Computed values

Q: What does r²SCAN give for tetragonal La2MnPt3Ge4 (space group P-4m2, No. 115)?
A: The net magnetization is 0.0 μB/atom.

Task: estimate the r²SCAN result for AlRh2O6 (space group P42/mnm).
Answer: net magnetization 0.0 μB/atom